Simulation summary

| compound | space group | functional | result |
|---|---|---|---|
| NaGdTiO4 | Pbcm, No. 57 | r²SCAN+U, with HSE06's ε∞ | top of the phonon spectrum at Γ with the LO–TO correction applied 918 cm-1; largest principal refractive index 2.00 |
| Li2NiW2O8 | P-1, No. 2 | r²SCAN+U, with HSE06's ε∞ | top of the phonon spectrum at Γ with the LO–TO correction applied 969 cm-1 |
| lithium manganese(II) phosphate | Pnma, No. 62 | r²SCAN+U, with HSE06's ε∞ | top of the phonon spectrum at Γ with the LO–TO correction applied 1167 cm-1; static birefringence 0.356 |
| α-CoV2O6 | C2/m | r²SCAN+U, with HSE06's ε∞ | top of the phonon spectrum at Γ with the LO–TO correction applied 987 cm-1 |
| Mn3WO6 | R-3, No. 148 | r²SCAN+U, with HSE06's ε∞ | top of the phonon spectrum at Γ with the LO–TO correction applied 806 cm-1; largest principal refractive index 2.19 |
| InCrTeO6 | P-31c, No. 163 | r²SCAN, with HSE06's ε∞ | top of the phonon spectrum at Γ with the LO–TO correction applied 747 cm-1 |
| jimboite (manganese orthoborate) | - | r²SCAN+U, with HSE06's ε∞ | top of the phonon spectrum at Γ with the LO–TO correction applied 1389 cm-1; static birefringence 0.121 |
| α-bismuth iron oxide | - | r²SCAN+U, with HSE06's ε∞ | top of the phonon spectrum at Γ with the LO–TO correction applied 654 cm-1; static birefringence 1.856 |
| γ-iron(II) orthosilicate | Fd-3m, No. 227 | r²SCAN+U, with HSE06's ε∞ | top of the phonon spectrum at Γ with the LO–TO correction applied 959 cm-1; spectral width with ε′ < 0 between 770 and 1250 cm⁻¹ 106.4 cm-1 |
| delafossite copper(I) ferrite | R-3m, No. 166 | r²SCAN+U, with PBEsol+U's ε∞ | top of the phonon spectrum at Γ with the LO–TO correction applied 684 cm-1 |
| BaCrReO6 | P312, No. 149 | r²SCAN, with HSE06's ε∞ | top of the phonon spectrum at Γ with the LO–TO correction applied 802 cm-1; static birefringence 0.0067 |
| Sr2CoTeO6 | R-3, No. 148 | r²SCAN+U, with HSE06's ε∞ | top of the phonon spectrum at Γ with the LO–TO correction applied 745 cm-1; dielectric factor 1/ε∞ − 1/ε0 in the Fröhlich coupling 0.199 |
| BiMnVO5 | P-1, No. 2 | r²SCAN+U, with HSE06's ε∞ | top of the phonon spectrum at Γ with the LO–TO correction applied 913 cm-1; static birefringence 1.75 |
| Li2FeScSi4O12 | C2, No. 5 | r²SCAN+U, with HSE06's ε∞ | top of the phonon spectrum at Γ with the LO–TO correction applied 1175 cm-1 |
| Li7W5O16 | P1 | r²SCAN+U+rVV10, with HSE06's ε∞ | top of the phonon spectrum at Γ with the LO–TO correction applied 928 cm-1; total width of the hyperbolic bands 557 cm-1 |
| spinel cobalt manganite | - | r²SCAN+U, with HSE06's ε∞ | top of the phonon spectrum at Γ with the LO–TO correction applied 721 cm-1; dielectric factor 1/ε∞ − 1/ε0 in the Fröhlich coupling 0.114 |